## trigonal C3HfNbW in P3m1
r2SCAN meta-GGA results
electronic DOS in a window of about ±0.2 eV centered on the Fermi energy: 0.421 states/eV per atom

## rhombohedral Br3KSn in R3c
vdW-DF-cx results
E_f: -1.52 eV/atom